At the BEEF-vdW on rescaled rev-vdW-DF2 geometries level, interstitial hydrogen beneath the stepped Rh(211) surface (1.4 H atoms/nm², most stable site up to 2.15 Å deep) (remark: the same calculation in rev-vdW-DF2 missed its lab check on pure metals) shows an absorption energy of H relative to ½ H2(g) (negative = exothermic) of 0.36 eV and a ΔE relative to on-surface H of 0.74 eV.